Simulation summary

1. substrate-free Hf0.5Zr0.5O2 film 6 cation layers thick, cut parallel to the (-111) plane of the monoclinic P21/c crystal, Hf and Zr in alternate planes, with 2 H2O taken up on each face, doped with 2 N for O and 1 O vacancy per 44 Å² cell, dopants in the outermost cation layer at the face with the higher vacuum level before doping: r2SCAN+rVV10 (remark: not checked against measurements; sensitive to the arrangement of H; the k-mesh can miss a band edge) IE at the face with the higher vacuum level in the undoped film 5.69 eV, IE at the face with the lower vacuum level in the undoped film 6.50 eV, χ, face with the higher vacuum level pre-doping 1.43 eV, electron affinity at the face with the lower vacuum level before doping 2.24 eV, computed bandgap energy (counting any surface states) 4.26 eV
2. tetragonal MoSi2(110) ∥ α-quartz SiO2(0001) (O-terminated) coincidence interface with Al on an Mo site, lowest-energy site, one solute atom per 1.59 nm², 9:7 surface unit cell match, twist angle 19°, SiO2 strain 4.4% and 4%: r²SCAN (remark: an idealized interface, with no sites tried inside the SiO2; the partner has distorted) distance from the Al solute to the nearest O atom 1.73 angstrom, Al solute charge from Bader analysis 2.14 e, Voronoi cell volume of the Al solute 17.1 Å³
3. C on Si's site with added H near the interface of HfO2 on Si(001), 3.2 Å into the Si from interface 1, the upper (001) face of Si against HfO2: HISS (remark: one site in one model; the passivant doesn't stay bonded at the defect; its depth differs with its charge; not checked against measurements) passivation energy relative to H2 molecules (negative if exothermic) with the Fermi level at Si midgap -0.72 eV
4. magnesium and silicon co-doped GaN, hexagonal BN-like polymorph with planarity enforced, 8.33% and 8.33% of cation sites respectively, epitaxially strained to the (0001) plane of the wurtzite phase at -2% biaxial strain, single Ga40Mg4Si4N48 SQS: HSE06 on r2SCAN+rVV10 geometries (remark: not checked against measurements) valence-band maximum (VBM) position vs. that of the WZ film, with energies lined up at the anions -0.06 eV, conduction-band minimum (CBM) position vs. that of the WZ film, with energies lined up at the anions -0.12 eV
5. dmap* + CH3CH2OH* → Hdmap* + CH3CH2O* on Cu(111), Hdmap: 1-dimethylamino-2-propanol, dmap: 1-dimethylamino-2-propoxide: harmonic transition-state theory on r2SCAN+rVV10//rev-vdW-DF2 (remark: the same calculation in rev-vdW-DF2 missed its lab check on barriers) log10 of the forward rate constant in s⁻¹ at 200 °C, per site at unit coverages 9.1, log10 of the forward rate constant in s⁻¹ at 300 °C, per site at unit coverages 9.5, log10 of the forward rate constant in s⁻¹ at 400 °C, per site at unit coverages 9.8, log10(k_rev/s⁻¹) at 300 °C, per site at unit coverages 11.7
6. IrSi (Pnma, #62), freestanding 0.83 nm (101) film, [10-1] transport at 300 K, 12 atomic layers, two Ir-terminated surfaces with an as-cut outer Ir–Si interlayer distance of 0.21 Å: PBEsol + non-self-consistent spin-orbit coupling on rescaled r2SCAN geometries (remark: not checked against measurements; functionals differ widely on its moments) width-normalized ballistic conductance at ΔE_F = -0.2 eV 2.97 G₀/nm, width-normalized ballistic conductance at ΔE_F = -0.1 eV 3.52 G₀/nm, width-normalized ballistic conductance at ΔE_F = +0.1 eV 3.98 G₀/nm, width-normalized ballistic conductance at ΔE_F = +0.2 eV 4.22 G₀/nm
7. amorphous InGaZnO_x (In/Ga/Zn molar ratio 4/1/1), O atom (neighbours In at 2.09 Å (which has 4 O), In at 2.14 Å (5 O), In at 2.19 Å (5 O), In at 2.29 Å (6 O); 2.28 Å from the defect) at an O vacancy (charge +2; the missing O was bonded to 4 In; nearest metals In at 2.2 Å, In at 2.4 Å, In at 2.5 Å, In at 2.7 Å and In at 3.6 Å): r2SCAN with a full core hole (remark: such values missed their lab check; a learned potential made the glass) E_onset(with defect) − E_onset(without defect) for the same atom's O K-edge absorption -0.01 eV, O K-edge XAS centroid shift vs. the same atom in the defect-free structure -0.04 eV
8. an O vacancy with added N near the interface of amorphous Hf0.5Zr0.5O2 on amorphous SiO2, 1.2 Å into the amorphous Hf0.5Zr0.5O2 from interface 1: r²SCAN (remark: one site in one model; a nearby site is lower; a lower state of another sort isn't counted; a lower structure may be missing; not checked against measurements) energy change on passivation, atoms exchanged with N2 molecules, Fermi level at midgap of amorphous Hf0.5Zr0.5O2 (negative if exothermic) -0.08 eV, DFT reaction energy of NH3 passivation with 3/2 H2 by-product, E_F at mid-gap in amorphous Hf0.5Zr0.5O2 (negative values exothermic) 0.91 eV
9. fluorinated monoclinic HfO2(001), with 7.6 bridging F per nm², surface Hf atom (bonded to 4 O and 2 F, and to N of the adsorbate; 1.0 Å below the adsorbate-free surface's top heavy atom) beside intact adsorbed NH3, coverage 0.95 per nm²: r2SCAN ΔSCF on r2SCAN+rVV10 geometries (remark: its lab check passed, but had no case like this; one of several forms of this termination; the surface is metastable, as it has a lower form; less sure for a transition metal in a compound) hafnium 4f7/2 core-electron binding energy shift (ΔCEBE) from the same level in the substrate 0.05 eV, Hf 4f7/2 XPS shift due to initial-state effects, measured from the substrate's own peak -0.27 eV, final-state (screening) contribution to the Hf 4f7/2 binding energy shift from the substrate line 0.32 eV
10. amorphous SiO2 with 4.1 OH per nm², reaction (O)2Zr(NMe2)2* + H2O → (O)2Zr(NMe2)(OH)* + HNMe2 (co-reactant's ligand exchange; following O-H* + Zr(NMe2)4 → O-Zr(NMe2)3* + HNMe2 and then O-H* + O-Zr(NMe2)3* → (O)2Zr(NMe2)2* + HNMe2; the grafted Zr is bonded to two O and one OH of the surface), 1.45 nm² cell: r2SCAN+rVV10 (remark: one patch of a glass that a learned potential made) TS bond length of the new Zr-O bond 2.38 angstrom, TS bond length of the new H-O bond 2.15 angstrom, TS bond length of the new H-N bond 1.63 angstrom, transition-state O-H bond length, shorter of the two bonds broken 0.97 angstrom, interatomic O-H distance at the TS for the longer of two bonds that break 1.03 angstrom, TS bond length of the scissile Zr-N bond 2.13 angstrom
11. the reaction SiH3CH3* → CH3* + SiH3* on Ru/Si-terminated CsCl-type RuSi(110) precovered with 2.1 tmm per nm², 0.97 nm² cell, tmm: trimethylenemethane: RPBE//rev-vdW-DF2 (remark: it may split as it lands; the surface itself rearranges) forward activation barrier from the adsorbed reactant 2.29 eV
12. bixbyite In2O3 (Ia-3, #206), Ti-Mg pair (Ti_{In}–Mg_{In}), charge +1, spin 1/2, on the In site with 6 O at a mean 2.18 Å and the In site with 6 O at a mean 2.19 Å, about C1 symmetry, nucleus: Ti with 6 O at 1.93 to 2.06 Å, part of the defect, 1.93 Å from the atom with the most spin: HSE (remark: transition-metal guests' couplings missed their lab check; a lower, rearranged state exists; the orbital term is left out, and may be large) axial component of the ⁴⁷Ti hyperfine tensor, (A∥ − a_iso)/2 -0.18 MHz
13. amorphous InZnO_x (In/Zn = 1/1), 36 Zn atoms, quenched, defect-free, sample ID 5: r²SCAN (remark: such values missed their lab check; a learned potential made the glass) ⁶⁷Zn C_Q magnitude averaged over all sites 22.1 MHz, magnitude of the ⁶⁷Zn quadrupole coupling constant C_Q averaged over the 29 atoms with 4 O nearest neighbors 22.0 MHz, magnitude of the ⁶⁷Zn quadrupole coupling constant C_Q averaged over the 6 atoms with 5 O nearest neighbors 17.6 MHz
14. amorphous GaZnO_x (Ga/Zn = 2/1), O atom (bonded to 1 Ga and 2 Zn; 3.00 Å from the defect) at interstitial H (charge -1; as a hydroxyl; nearest metals Ga at 2.5 Å, Zn at 2.5 Å, Zn at 2.5 Å, Ga at 3.0 Å and Ga at 3.0 Å): r²SCAN (remark: not checked against measurements; a learned potential made the glass; metals trap two of the electrons; includes a lasting rearrangement of the glass; without the cell's charged background, about 0.2 eV higher per unit of positive charge; with the core hole its sign may differ) initial-state O 1s core-level binding energy shift relative to the O average in the defect-free film -0.63 eV, ΔE_B(O 1s, initial state) with respect to the same site in the defect-free cell -0.25 eV
15. pristine Al(111), ordered monolayer of the alcohol C18H38O (R-OH → RO* + ½ H2, R = octadecyl): optB88-vdW on rev-vdW-DF2 geometries (remark: this kind of calculation missed its lab check) grafting density giving the lowest per-molecule energy (of 3.63, 4.15 and 4.84) 4.15 molecules/nm²
16. rhombohedral BaO3Ti, substitutional Pd impurity at the Ba site: G₀W₀@r2SCAN + r2SCAN relaxation energies (remark: less sure for a partly filled d or f shell; a charge may not be stable; the host's gap is unsure; not converged with the cell's size; not checked against measurements) trap level E_t − E_v (+/2+) 0.97 eV, trap level E_t − E_v (0/+) 1.18 eV
17. a shorted capacitor of wurtzite AlN (0001) on Pt(111) and under Ti-ended TiN(111), 8 cation planes thick, fcc Pt and rock-salt TiN strained to fit the film, abrupt single-domain model, polarized away from the top interface, planes counted from the interface that the polarization points away from: r2SCAN+rVV10 (remark: not checked against measurements) mean Bader charge per cation in cation plane 7 2.40 e, mean Bader charge per cation in cation plane 8 2.35 e
18. gas-phase silylation reaction GaF3 + SiHCl3 → Ga(SiCl3)F2 + HF: r2SCAN-D4//ωB97X-D3(BJ) (remark: not checked against measurements) 298 K activation enthalpy for the singlet channel measured from the separated-reactant asymptote 106.2 kJ/mol
19. bare Ir(111), band of the antisymmetric Ti-N stretch of N bonded to two C, Ir and Ti (mixed with the skeletal bend at N bonded to two C, Ir and Ti; one mode per cell) at the reacting site after the step Ti(NMe2)4 → Ti(NMe2)3* + NMe2*, 1.0 nm² cell: GGA-PBEsol (remark: not checked against measurements; the product may have lower forms) out-of-plane IR intensity per cell 0.6 km/mol
20. Ti diffusion along the coincidence interface of Ru(0001) with two sheets of graphene, surface cell ratio 13:16, relative rotation 13.9°, residual graphene strain -1% / -1%: rev-vdW-DF2 (remark: the same calculation in r2SCAN missed its lab check; an idealized interface) Ti–V pair migration energy along [2-1-10] (Ru sites) 2.05 eV, Ti–V pair migration energy along [01-10] (Ru sites) 2.05 eV
21. pristine Co(0001), C atom (in C6H6N; bonded to H and 2 C, and to 2 Co of the surface) of the adsorbed product of the step aniline → NHPh* + H* (aniline dissociates at a bond to H), adsorbed at a surface density of 1.19 × 10¹⁴ per cm²: PBEsol ΔSCF on r2SCAN+rVV10 geometries (remark: not checked against measurements; the product may have lower forms) core-level C 1s binding-energy shift (relative to C bonded to H and 2 C in gaseous aniline, C-C 1.39 to 1.40 Å, after adding the adsorbate-free surface's work function) -0.13 eV
22. Mo3Si (Pm-3n, #223), platinum impurity atoms dissolved, chemical-potential range limited by precipitation of the pure elements or by vacancies forming spontaneously, without other compounds as competing phases: PBEsol on r2SCAN geometries (remark: not checked against measurements; a lower, disordered structure isn't counted; this route is in doubt) equilibrium interstitial diffusion activation energy Q in the Mo-rich limit, measured from its lowest-energy site 7.72 eV, equilibrium interstitial diffusion activation energy Q in the Si-rich limit, measured from its lowest-energy site 6.42 eV
23. reaction HCl + Al(OH)2(OAlCl2(H2O))(H2O) → AlCl3(H2O) + Al(OH)3(H2O) in water, 1 M undissociated species in pure water, implicit solvent only: ωB97M-V/C-PCM//B3LYP-D4 (remark: checked against only a few measurements) free energy of reaction ΔG_r (T = 25 °C) 26.0 kJ/mol
24. MgZnO2 (Pmc21) with Nb on 12.5% of the Zn sites (2.6×10²¹ cm⁻³), ordered alloy, periodic array of neutral dopants, at the undoped r2SCAN lattice, site symmetry m, no spin-orbit coupling: LAK on r2SCAN geometries (remark: not checked against measurements; the host is distorted throughout the cell; another form is close in energy, and other methods may prefer it) computed ⟨E⟩ − E_v of the minority-spin impurity band in the bandgap 2.79 eV, computed minority-spin in-gap impurity band minimum (energy above the VBM) 2.21 eV, computed energy above E_v of the top of the minority-spin impurity band in the band gap 2.99 eV, in-gap impurity band (IB) occupancy for minority spin 100 %, Nb character of the minority-spin in-gap impurity band 3 %, total projected weight on Nb's neighbors of the in-gap impurity states in the minority spin channel 2 %